## V_Ge near the SiO2/Si0.75Ge0.25(001) interface with Si0.75Ge0.25 coherently strained to Si, in the Si0.75Ge0.25, 6.3 Å away from interface 1, site bonded to 1 germanium and 3 silicon atoms
TASK results
remark: one site in one model; the same calculation in HSE06 missed its lab check
Et − Ev (0/-1), Si0.75Ge0.25: 0.14 eV